DFT results

We ran PBE on a (001)-oriented surface of rutile manganese dioxide (5.8 Å film) (remark: not the ground state) and found that its magnetization M is 1.00 Bohr magnetons per atom. We ran LDA (VWN) on the (001) surface of MnFeO2 (I41/amd) (8.9 Å film) (remark: doubtful: it includes the strain energy of another functional's geometry) and found that its E_surf is 0.90 J m⁻². When a Re atom occupying a Ta lattice site (ReTa) in ordered LiTa₀.₅Nb₀.₅O₃ (No. 146) (1 in 4) is calculated with PBE, the net spin magnetization integrated over the cell is 2 Bohr magnetons and the largest local magnetic moment (spin contribution) is 1.254 Bohr magnetons. We ran HSE06@PBE on a sheet of ordered W₀.₅Mo₀.₅Se₀.₇₅S₀.₂₅Te and found that its calculated VBM–CBM gap is 1.74 eV. We ran PBE0@PBE on the (0001) surface of GaInO3 (R-3) (18.8 Å film) and found that its CBM depth below vacuum is 3.87 eV. We ran PBEsol on a (101̄0)-oriented surface of Mo₂Nb (No. 164) (5.3 Å film) (remark: doubtful: the cells may differ in a second way, such as a distortion that only some of them made, so their differences needn't come from the stated change) and found that its average nearest-neighbor distance ⟨d_NN⟩ is 2.518 Å, its distance between the top and bottom atomic planes of the slab is 3.496 Å and its shortest interatomic distance d_min is 2.506 Å. We ran PBEsol on the neutral Zn vacancy (VZn) (next to 3 S and 1 Se) in ordered ZnS₀.₅Se₀.₅ (No. 156) (under +3% of biaxial strain in the (0001) plane, 36-atom cell) and found that its mean outward relaxation of the nearest neighbours around the defect is 0.034 Å and its maximum atomic displacement in the host lattice is 0.177 Å. When ordered Cd₀.₅Zn₀.₅Te (No. 122) is calculated with PBE+D3(BJ), the volume is 31.7 Å^3/atom.